Simulation summary

Zn on Hf's site near the interface of amorphous HfO2 on amorphous In3GaZn2O8, 5.4 Å into the amorphous HfO2 from interface 1, at a site bonded to 6 O
functional: r2SCAN
remark: one site in one model; a metastable level in HSE06; involves a charge at which the stack's own anions bond to each other; the same calculation in HSE06 missed its lab check
ε(0/-1) − E_VBM, a-In3GaZn2O8: 0.54 eV

O interstitial near the amorphous Al2O3/amorphous In3GaZn2O8 interface, in a-In3GaZn2O8 7.3 Å from interface 2, nearest neighbours 1 In + 1 O + 1 Zn when q = +2, 2 In + 2 Zn when q = -2
functional: HISS
remark: one site in one model; not converged with the cell's size; the same calculation in HSE06 missed its lab check
ε(+2/0) − E_VBM, a-In3GaZn2O8: 1.49 eV